Relaxed structures from a DFT study of Al on Ga's site next to Ca on Ga's site in GaN (P63mc)

They can include metastable forms, forms that only their symmetry keeps from distorting, and reference structures, such as a clean host or a free molecule. Many lattices were held, and may come from another functional. Learned potentials proposed many of the starting structures, and made any amorphous part.

A supercell with the defect (1 Al, 1 Ca, 76 Ga and 78 N atoms, charge -1), relaxed in r2SCAN:
156
Lattice="11.1438 -2.7574 5.1846 -1.592 -8.2721 10.3692 6.3679 -5.5148 -10.3692" pbc="T T T"
N 7.955 -6.431 -8.416
Ga 6.37 -7.356 -7.771
N 6.376 -7.356 -5.816
N 12.734 -7.36 -5.825
N 9.556 -7.348 -5.835
N 4.775 -4.592 -5.838
Ga 4.78 -6.428 -5.197
Ga 7.969 -6.423 -5.199
Ga 11.146 -6.435 -5.186
Ga 6.371 -9.188 -5.145
N 9.575 -9.18 -3.258
N 4.758 -6.417 -3.258
N 7.982 -6.419 -3.26
N 6.365 -9.19 -3.174
N 12.742 -9.191 -3.236
N 15.922 -9.199 -3.227
N 11.149 -6.432 -3.231
N 3.179 -3.669 -3.235
N 6.367 -3.685 -3.222
Ga 4.728 -10.14 -2.594
Ga 8.007 -10.135 -2.607
Ga 11.15 -10.105 -2.586
Ga 14.33 -10.11 -2.592
Ga 9.551 -7.353 -2.595
Ga 12.739 -7.353 -2.595
Ga 6.369 -7.296 -2.609
Ga 15.925 -7.349 -2.609
Ga 4.768 -4.59 -2.585
Ga 7.964 -4.594 -2.582
N 4.535 -10.297 -0.71
N 8.199 -10.245 -0.728
N 6.369 -7.073 -0.729
N 6.317 -12.835 -0.622
N 11.21 -10.111 -0.638
N 14.345 -10.109 -0.647
N 3.19 -7.36 -0.637
N 9.555 -7.353 -0.639
N 12.742 -7.349 -0.64
N 11.149 -4.593 -0.634
N 4.742 -4.536 -0.636
N 7.994 -4.544 -0.635
N 3.167 -1.818 -0.635
Ca 6.36 -9.192 -0.062
Al 4.72 -11.98 -0.02
Ga 7.987 -11.976 -0.01
Ga 11.146 -11.952 -0.009
Ga 14.325 -11.946 -0.009
Ga 9.602 -9.214 -0.008
Ga 12.767 -9.187 0.006
Ga 4.771 -6.38 -0.01
Ga 7.969 -6.385 -0.006
Ga 11.144 -6.435 -0.001
Ga 14.33 -6.429 -0.003
Ga 3.16 -3.652 0.007
Ga 6.372 -3.679 -0.006
Ga 1.577 -0.897 -0.002
N 4.766 -11.951 1.89
N 11.135 -11.948 1.947
N 14.306 -11.941 1.932
N 9.555 -14.712 1.953
N 7.959 -11.952 1.951
N 3.175 -9.194 1.95
N 9.557 -9.194 1.955
N 12.74 -9.188 1.959
N 1.594 -6.432 1.954
N 4.775 -6.428 1.952
N 7.96 -6.432 1.956
N 11.142 -6.434 1.954
N 3.175 -3.672 1.959
N 6.369 -3.679 1.951
N 9.553 -3.676 1.959
N 6.366 -9.192 2.182
Ga 6.355 -12.852 2.572
Ga 9.546 -12.869 2.588
Ga 12.726 -12.866 2.593
Ga 4.769 -10.121 2.611
Ga 7.963 -10.112 2.625
Ga 11.145 -10.11 2.592
Ga 14.333 -10.112 2.592
Ga 3.19 -7.358 2.584
Ga 9.546 -7.357 2.589
Ga 12.735 -7.351 2.593
Ga 6.366 -7.349 2.627
Ga 1.588 -4.596 2.601
Ga 4.773 -4.595 2.588
Ga 7.961 -4.598 2.593
Ga 11.142 -4.596 2.594
Ga 3.182 -1.831 2.587
Ga 6.37 -1.842 2.591
N 6.358 -12.858 4.531
N 9.533 -12.874 4.543
N 12.671 -12.873 4.541
N 1.588 -10.107 4.544
N 11.145 -10.108 4.549
N 3.188 -7.356 4.541
N 9.548 -7.354 4.548
N 12.73 -7.354 4.547
N 4.775 -4.595 4.54
N 7.954 -4.607 4.547
N 11.142 -4.604 4.547
N 14.332 -15.661 4.564
N 4.752 -10.128 4.574
N 7.981 -10.121 4.584
N 6.363 -7.331 4.586
N 1.589 -4.594 4.556
Ga 12.738 -14.711 5.175
Ga 4.769 -11.956 5.196
Ga 7.951 -11.954 5.191
Ga 14.285 -11.982 5.17
Ga 11.114 -11.948 5.184
Ga 3.179 -9.192 5.192
Ga 6.362 -9.195 5.154
Ga 9.557 -9.189 5.196
Ga 12.742 -9.196 5.183
Ga 1.593 -6.443 5.177
Ga 4.768 -6.428 5.196
Ga 7.959 -6.437 5.198
Ga 11.141 -6.439 5.186
Ga 3.19 -3.669 5.173
Ga 6.367 -3.681 5.183
Ga 9.543 -3.697 5.187
N 12.734 -14.705 7.133
N 7.961 -11.949 7.142
N 11.136 -11.948 7.138
N 3.182 -9.196 7.143
N 6.365 -9.193 7.126
N 9.557 -9.184 7.148
N 1.589 -6.458 7.117
N 4.769 -6.43 7.148
N 7.964 -6.435 7.15
N 11.145 -6.434 7.139
Ga 9.549 -12.867 7.781
Ga 12.731 -12.866 7.773
Ga 1.588 -10.106 7.781
Ga 4.779 -10.113 7.773
Ga 7.957 -10.106 7.767
Ga 11.146 -10.111 7.773
Ga 3.18 -7.358 7.786
Ga 6.364 -7.359 7.771
Ga -0.008 -7.345 7.784
Ga 9.556 -7.348 7.789
N 4.788 -10.116 9.728
N 7.969 -10.094 9.72
N 11.147 -10.114 9.72
N 3.207 -7.401 9.733
N 6.372 -7.358 9.724
N 9.563 -7.344 9.741
Ga 7.978 -11.922 10.375
Ga 11.145 -11.946 10.375
Ga 3.194 -9.213 10.37
Ga 6.374 -9.191 10.369
Ga 9.559 -9.19 10.357
N 11.14 -11.946 12.328
N 6.371 -9.194 12.325
N 9.548 -9.212 12.293
Ga 7.963 -10.112 12.976
